First-principles data

| Crystal | Space group | Case | Method | Result |
|---|---|---|---|---|
| zinc-blende BeSe | F-43m | interstitial Se | r2SCAN with HSE06 band edges | spectral width of the emission at room temperature (e⁻ capture, initial q = +1) 0.33 eV |
| Ni5Zn2Al | I4/mmm, #139 | (101)-oriented surface, top layer half a plane of Zn, then Ni and Al | r²SCAN | work function 4.39 eV |
| Ag2BeSiTe4 | I-4, #82 | (001)-oriented surface, top layer half a plane of AgBe, then 2 Te, from the bulk band edges | r2SCAN+rVV10 | electron affinity (EA) 4.21 eV |
| Li2Pt(OH)6 | P-3, #147 | - | HSE | computed band gap of the monolayer 4.98 eV |